First-principles data

- tetragonal TiCo4Al3 (I4/mmm, tetragonal): DFT-PBEsol stiffness matrix element C13 170.1 GPa, stiffness matrix element C33 242.1 GPa, stiffness matrix element C44 135.2 GPa, maximum site-projected spin moment 0.265 μB, Poisson's ratio νH in the Hill approximation 0.310, speed of sound (longitudinal, polycrystalline) 6.840 km/s
- tetragonal WMoSn (I4/mmm, tetragonal), +0.5% biaxial strain in the (001) plane: HSE12s calculated band-gap energy 0.00 eV